Compound & Space group & System & Theory & Result & measured \\
\hline
AgIr(SO4)2 & C2/m & - & r2SCAN & density 5.42 g/cm³; energy above competing phases -4 meV/atom; cohesive energy 4.30 eV/atom & - \\
Ac3BiO6 & P3m1 & - & r2SCAN & density 9.28 g/cm³; energy above competing phases 40 meV/atom; cohesive energy 5.97 eV/atom & - \\
WB3P5 & P6_3mc & - & r2SCAN & density 5.19 g/cm³; energy above competing phases 23 meV/atom; cohesive energy 5.27 eV/atom; states at Fermi level 0.04 per eV per atom & - \\
CuBr2 & C2/m & - & r²SCAN+D4 & density 4.85 g/cm³; energy above competing phases -88 meV/atom & density 4.71 g/cm³ (293 K) \\
NaPd2H4 & I4_1/a & - & r2SCAN & density 5.54 g/cm³; cohesive energy 2.87 eV/atom; states at Fermi level 0.12 per eV per atom & - \\
half-Heusler TiCoSn & - & - & PBE & density 7.10 g/cm³; energy above competing phases 67 meV/atom; cohesive energy 4.81 eV/atom; states at Fermi level 1.59 per eV per atom & - \\
Sr2MnReO6 & C2/m & - & r2SCAN & density 6.73 g/cm³; energy above competing phases 49 meV/atom; cohesive energy 5.59 eV/atom; states at Fermi level 0.20 per eV per atom & - \\
Rb2FeI3Br & P2_1 & - & r²SCAN+U & density 3.38 g/cm³; energy above competing phases 26 meV/atom & - \\
U4BC4 & I4/mmm & - & r2SCAN & density 13.04 g/cm³; cohesive energy 6.83 eV/atom & - \\
LiClO4 & Pnma & - & r2SCAN & density 2.50 g/cm³; energy above competing phases 63 meV/atom; cohesive energy 3.02 eV/atom & density 2.428 g/cm³ (orthorhombic) \\
B2 TlBr & - & - & r²SCAN+rVV10 & density 7.68 g/cm³; energy above competing phases -204 meV/atom; cohesive energy 2.87 eV/atom & density 7.5 g/cm³ (cubic), cohesive energy 111.5 kcal/mol (CsCl type) \\
RhSbO4 & I4_1md & - & PBE & density 6.90 g/cm³; energy above competing phases -15 meV/atom; cohesive energy 4.55 eV/atom; states at Fermi level 0.04 per eV per atom & - \\
GeHF3 & R3m & - & rev-vdW-DF2 & density 2.85 g/cm³; energy above competing phases 99 meV/atom & - \\
SrHfF6 & Fm-3m & - & r2SCAN & density 3.66 g/cm³; energy above competing phases 36 meV/atom; cohesive energy 5.81 eV/atom & - \\
Ni2Co3O8 & R-3m & - & r²SCAN+U & density 5.19 g/cm³ & - \\
Mn2TlP2 & I4/mmm & - & r2SCAN & density 6.03 g/cm³; energy above competing phases 89 meV/atom; cohesive energy 3.42 eV/atom; states at Fermi level 0.33 per eV per atom & - \\
FeRhF6 & Fm-3m & - & r2SCAN & density 3.86 g/cm³; energy above competing phases 64 meV/atom; cohesive energy 4.07 eV/atom & - \\
As2SeS2 & Cc & - & r²SCAN+rVV10 & density 3.63 g/cm³; cohesive energy 3.13 eV/atom & - \\
TaTeSe & Cm & - & rev-vdW-DF2 & density 8.74 g/cm³; energy above competing phases 21 meV/atom; states at Fermi level 0.84 per eV per atom & - \\
LiErMg3O5 & Imm2 & - & r2SCAN & density 5.29 g/cm³; energy above competing phases 60 meV/atom & - \\
scheelite-type KIO4 & - & - & PBE & density 3.41 g/cm³; energy above competing phases 91 meV/atom; cohesive energy 3.12 eV/atom & density 3.618 g/cm³ (tetragonal, H0_4) \\
HgSO4 & Pmn2_1 & - & PBE & density 5.87 g/cm³; energy above competing phases -30 meV/atom; cohesive energy 3.61 eV/atom & density 6.47 g/cm³ \\
K2NiF4-type Sr2RuO4 & - & - & r2SCAN & density 5.88 g/cm³; energy above competing phases -11 meV/atom; cohesive energy 5.39 eV/atom; states at Fermi level 0.22 per eV per atom & density 5.911 g/cm³ (K2NiF4 type) \\
Mn3RhH & P63/mmc & - & r2SCAN & density 7.68 g/cm³; cohesive energy 3.73 eV/atom; states at Fermi level 0.511 per eV per atom & - \\
c-Na3PS4 & - & - & r2SCAN & density 2.24 g/cm³; energy above competing phases 6 meV/atom; cohesive energy 3.35 eV/atom & density 2.2 g/cm³ (cubic, approximate value) \\
Li17Fe6N12 & I222 & - & r2SCAN & density 3.17 g/cm³; energy above competing phases 18 meV/atom; cohesive energy 3.74 eV/atom; states at Fermi level 0.14 per eV per atom & - \\
BiFeO3 & P2_13 & - & PBE+U & density 7.61 g/cm³ & BiFeO3 (perovskite, R3c): density 8.331 g/cm³ (from unit-cell volume) \\
PtGeTe & P2_1 & spin-paired calculation & r²SCAN+rVV10 & density 10.48 g/cm³; cohesive energy 4.71 eV/atom; states at Fermi level 0.00 per eV per atom & - \\
CsNa2Bi & Pmmn & - & r²SCAN+rVV10 & density 4.04 g/cm³; energy above competing phases 3 meV/atom; cohesive energy 1.91 eV/atom & - \\
Sr2VMoO6 & I4/m & - & r²SCAN+U & density 5.72 g/cm³; energy above competing phases 7 meV/atom & - \\
Al(OH)F2 & C2 & - & r2SCAN & density 3.03 g/cm³; cohesive energy 5.03 eV/atom & - \\
MoMnP2 & P6_3/mmc & spin-paired calculation & r2SCAN & density 6.71 g/cm³; cohesive energy 4.39 eV/atom; states at Fermi level 0.75 per eV per atom & - \\